Simulation summary

compound  symmetry  functional  result
GaNi14Si  P4/mmm  r2SCAN  site magnetic moment (max.) 0.91 Bohr magnetons; magnetization 0.55 T; absolute spin polarisation at the Fermi level 75 %; energy of the lowest non-ferromagnetic order relative to the ferromagnetic state 55 meV per magnetic atom
Ta2FeBa3O9  P-3m1  r2SCAN+U  site magnetic moment (max.) 3.51 Bohr magnetons; magnetization 0.00 T; energy of the lowest non-ferromagnetic order relative to the ferromagnetic state -1 meV per magnetic atom
Mn2NbB4  Immm  r2SCAN  site magnetic moment (max.) 2.37 Bohr magnetons; magnetization 0.88 T; absolute spin polarisation at the Fermi level 26 %; energy of the lowest non-ferromagnetic order relative to the ferromagnetic state 62 meV per magnetic atom
CaFe4B4  P42/n  r2SCAN+rVV10  site magnetic moment (max.) 1.79 Bohr magnetons; magnetization 0.00 T; absolute spin polarisation at the Fermi level 0.00 %; energy of the lowest non-ferromagnetic order relative to the ferromagnetic state -97 meV per magnetic atom
CuTa2O6  P42/mnm  r2SCAN  site magnetic moment (max.) 0.72 Bohr magnetons; magnetization 0.00 T; energy of the lowest non-ferromagnetic order relative to the ferromagnetic state -16 meV per magnetic atom
MnLiN2  I-42d  r2SCAN  site magnetic moment (max.) 1.46 Bohr magnetons; magnetization 0.00 T; absolute spin polarisation at the Fermi level 0.00 %; energy of the lowest non-ferromagnetic order relative to the ferromagnetic state -10 meV per magnetic atom
MoHfO4  C2/m  r2SCAN  site magnetic moment (max.) 0.36 Bohr magnetons; magnetization 0.00 T; energy of the lowest non-ferromagnetic order relative to the ferromagnetic state -9 meV per magnetic atom
V2Ga4O9  P-3c1  r2SCAN  site magnetic moment (max.) 1.51 Bohr magnetons; magnetization 0.00 T; energy of the lowest non-ferromagnetic order relative to the ferromagnetic state -2 meV per magnetic atom
Sn2Co2Th  P4/nmm  r2SCAN  site magnetic moment (max.) 1.36 Bohr magnetons; magnetization 0.00 T; absolute spin polarisation at the Fermi level 0.00 %
VTi2O4  Cmmm  r2SCAN+U  site magnetic moment (max.) 1.87 Bohr magnetons; magnetization 0.00 T; energy of the lowest non-ferromagnetic order relative to the ferromagnetic state -39 meV per magnetic atom
Ti2AlO5  Cmcm  r2SCAN  site magnetic moment (max.) 0.34 Bohr magnetons; magnetization 0.13 T; energy of the lowest non-ferromagnetic order relative to the ferromagnetic state 5 meV per magnetic atom
SnFeLaCaO6  Pc  r2SCAN+U  site magnetic moment (max.) 4.01 Bohr magnetons; magnetization 0.00 T; energy of the lowest non-ferromagnetic order relative to the ferromagnetic state -20 meV per magnetic atom